First-principles data

Crystal & Symmetry & Case & Theory & Remark & Result & measured \\
\hline
Na4Sn2Se3STe2 & P1, no. 1 & - & r2SCAN & doubtful & harmonic average of the effective mass of holes over crystal directions 0.711 m_0 & - \\
TmBi2S4Br & P4/mmm, no. 123 & - & r2SCAN & - & enthalpy of formation -0.94 eV atom⁻¹ & - \\
Li2AlF6 & P-3m1 & - & PBEsol & - & enthalpy of formation -2.76 eV atom⁻¹ & - \\
Tl3In2Cl2Br3 & Cm & - & PBEsol & - & calculated energy band gap 1.41 eV & - \\
CoPt2Ni & P2/m, no. 10 & +2.4% biaxial strain in the (001) plane & WC & - & calculated energy band gap 0.00 eV & - \\
AuInPd & F-43m, no. 216 & - & SevenNet-0 (machine-learned potential) & - & frequency of the highest optical mode at Γ in the computed cell 155.8 cm⁻¹ & - \\
KInTe2 & I4/mcm, no. 140 & - & PBEsol & without LO-TO splitting & highest Γ-point phonon frequency 184 cm⁻¹ & - \\
Sr2RuRhSi2 & P-4m2, no. 115 & - & PBEsol & - & stiffness matrix element C33 15.15 GPa; stiffness matrix element C44 29.84 GPa; Drude ħω_p (rms average over x, y and z) 3.210 eV; ab-plane unscreened plasma frequency 3.080 eV; c-axis unscreened plasma energy 3.457 eV; direction-averaged ρλ 19.82 10⁻¹⁶ Ω m² & - \\
Lu3Zn2Ga & P4/mmm, no. 123 & - & PET-OMat-S (machine-learned potential) & - & enthalpy of formation -0.42 eV atom⁻¹ & - \\
In5SnBi3Te & P1, no. 1 & - & r2SCAN+D3(BJ)-ATM & - & volume 37.3 Å³ per atom & - \\
alpha-Bi2O3 & P21/c, no. 14 & at 10 GPa & HSE06 & - & calculated minimum direct energy gap 3.308 eV & Bi2O3 (β, tetragonal, P-421c) at ambient pressure: band gap = 2.58 eV \\
Mn2Fe3 & C2/m, no. 12 & - & MEAM (force field) & without LO-TO splitting & highest Γ-point phonon frequency 263 cm⁻¹ & - \\
Si4C3Ge & P-43m, no. 215 & +1% biaxial strain in the (001) plane & PET-OMAD-S (machine-learned potential) & - & energy difference ΔE with respect to the unstrained lattice 2.126 meV/atom; average in-plane normal stress (+ tensile, − compressive) 2.680 GPa & - \\
Mg2PtPd & P4/mmm, no. 123 & - & PBEsol & - & θD from elastic constants 317.8 K & - \\
Al2SSe2 & Imm2, no. 44 & - & r2SCAN & doubtful: two programs disagree under PBEsol & volume 24.3 Å³ per atom & - \\
Sc2NiAl8 & P4/mmm, no. 123 & - & HSE06 & - & lowest ω_opt(Γ) (< 0 if imaginary) 130.2 cm⁻¹ & - \\